Calculated properties

compound	case	theory	remark	¹⁷O QCC (C_Q) [MHz]	EFG asymmetry parameter η
amorphous InGaZnO4 of low density (5.53 g/cm³)	O atom (bonded to 3 In and 1 Zn; 3.68 Å from the defect) at an O vacancy (charge +2; the missing O was bonded to 3 In and 1 Ga; nearest metals Ga at 2.1 Å, In at 2.4 Å, In at 2.4 Å, In at 2.6 Å and In at 3.1 Å)	r2SCAN	such values missed their lab check; a learned potential made the glass	-0.94	0.37